Simulation summary

Calculations on B2 MnPd in Pm-3m (-1.2% biaxial strain in the (001) plane) with DFT-PBEsol (remark: not the ground state) yield a N(E) within ~0.2 eV of E_F of 0.561 states/eV per atom, a mean Fermi velocity ⟨v_F⟩ of 4.874 10⁵ m/s, a spin polarization near E_F of -54.49 %, a maximum spin magnetic moment on a single atom of 3.881 μ_B, a MCA energy (positive for easy-axis anisotropy) of -0.041 meV per atom and an E_MCA/V (easy axis positive) of -0.458 MJ/m³. Experimentally, unstrained MnPd (CuAuI type, P4/mmm) has an ordered moment of 4.4 μB (for Mn, 298 K, neutron diffraction).